First-principles data

wurtzite CoO(0001) with 5.7 bridging OH per nm² (a model of cobalt's native oxide) versus methylated amorphous SiO2 (a model of SiOCH), with 2.8 Si-CH3 and 1.4 OH per nm², initial uptake of bis(ethylcyclopentadienyl)ruthenium after the inhibitor aniline (100 Pa; a layer with a one-molecule gap in each cell wherever it stays), at 10 Pa precursor by transition-state theory on HSE06-D3(BJ)//r2SCAN+rVV10 (no better than guessing on published processes) (remark: r2SCAN+rVV10 missed its lab check on sticking probabilities; first steps on ideal surfaces, not a film's selectivity; one patch of a glass that a learned potential made; the slab may have a lower form; this approach missed its lab check on selectivity; uptake on SiOCH is rough; uptake on oxidised Co is rough) -> log₁₀ of the uptake-rate ratio of oxidized Co to SiOCH at 250 °C 0.2, log₁₀ of the uptake-rate ratio of oxidized Co to SiOCH at 350 °C 0.0